Compound  Symmetry  System  Theory  Strain energy [meV atom⁻¹]  Mean biaxial stress (tension positive) [GPa]
cadmium zinc oxide Cd4ZnO5  No. 166  +0.8% biaxial strain in the (0001) plane  PET-OMAD-S (machine-learned potential)  1.012  1.637